Computed values

Compound & Case & Method & Remark & net number of Rh atoms deposited per unit area per cycle at 100 °C [atoms/nm²] \\
\hline
thermal ALD of Rh on Rh(100) using sequential Rh(acac)(cod), O₂ and H₂ pulses & doses: 10 Pa for 2 s then 100 Pa for 10 s then 100 Pa for 10 s, with 5 s purges, acac: acetylacetonate, cod: 1,5-cyclooctadiene & a mean-field microkinetic model on optB88-vdW//rev-vdW-DF2 (worse than guessing on published processes) & this model missed its lab check; the model has no sink for the precursor's carbon, so any that stays limits growth; saturation is unsure, as dense layers rebuild the surface; no growth of Rh; that may be false, as this functional puts deposition too far uphill & 0.00 \\